At the PBEsol level, the Sc₂PBi(11-20) surface (R-3m) (9.5 Å slab) shows a work function of 4.09 eV.
According to r2SCAN, a (100) film of Zr2Ge (about 10 Å thick, with Hf for the outermost Zr) has a work function of 3.84 eV.
At the r2SCAN level, the ScRu₂CoGa₄(11-20) surface (R-3m) (4.2 Å slab) shows a work function of 3.96 eV.
At the r2SCAN level, a (001) surface slab of RhPt₂Bi₄ (~12 Å thick, indexed on the ordered crystal's axes, outermost Bi replaced by Sb) shows a work function of 4.70 eV.
At the SOGGA level, the TaW₂Mo(110) surface (Fm-3m) (9.0 Å slab) shows a work function of 4.71 eV.
At the PBEsol level, the Y₄N₃(100) surface (I4/mmm) (4.9 Å slab) shows a work function of 2.31 eV.
At the HSE12s level, the Pt₂AuZn₆(001) surface (C2/m) (15.7 Å slab) (remark: doubtful) shows a work function of 3.83 eV.
According to r2SCAN, the Ba₂CaAu(11-20) surface (R3m) (6.7 Å slab) has a work function of 2.46 eV.
According to PBEsol, the TiNb₂Ru₃(10-10) surface (P-3m1) (11.4 Å slab) has a work function of 3.99 eV.
At the r2SCAN level, the (0001) surface of Ta5W2 (R-3m) (6.5 Å film) shows a work function of 3.68 eV.
At the PBEsol level, the (10-11) surface of PtCu6 (R-3) (12.9 Å film) shows a work function of 4.55 eV.
At the r2SCAN+D4 level, a two-dimensional structure of AuF₂ (Cmce) (2-layer stack) (remark: doubtful) shows a work function of 6.23 eV.
According to r2SCAN, the (10-10) surface of Ti2Ge (P-62m) (6.0 Å film) has a work function of 4.07 eV.
According to BEEF-vdW, the (11-20) surface of AgCu4Al3 (P3m1) (6.8 Å film) has a work function of 4.52 eV.
According to HSE06, the Mg₂Sc₃Cu(110) surface (P4/mmm) (4.6 Å slab) has a work function of 3.24 eV.
According to r2SCAN, the (10-10) surface of SrMgAg2Zn2 (P-3m1) (11.7 Å film) has a work function of 3.93 eV.